Computed values

According to LAK with a full core hole on r2SCAN geometries, an O atom (neighbours Ga at 1.86 Å (which has 4 O), Ga at 1.88 Å (4 O), In at 2.10 Å (6 O); 2.23 Å from the defect) at an O vacancy (charge 0; the missing O was bonded to 3 In and 1 Ga; nearest metals In at 1.7 Å, Ga at 2.1 Å, In at 2.3 Å, In at 2.4 Å and Ga at 3.0 Å) in a-In-Ga-O (cation ratio In:Ga = 1:2) (remark: such values missed their lab check; a learned potential made the glass) has an oxygen K-edge absorption threshold shift ΔE relative to the same atom in the absence of the defect of -0.29 eV and a shift of the intensity-weighted mean energy of the O K-edge absorption vs. the same atom with the defect absent of -0.01 eV.